First-principles data

[r2SCAN] LaMg2Rh2 [P4/mbm]: colour CIELAB (L*) = 78, colour CIELAB (a*) = -1, colour CIELAB (b*) = -3, colour CIELAB (C*) = 3